Formula; Method; Remark; Minimum Co-Co distance [Å]; d_min(Co-Si) [Å]; Minimum Si-Si distance [Å]
Σ21 (4-21)[11-2] symmetric tilt grain boundary in fluorite CoSi2; r2SCAN; may depend on the cell's size; 2.70; 2.16; 2.29
the Σ5 (201) twin boundary in B20 CoSi; r2SCAN; -; 2.61; 2.20; 2.37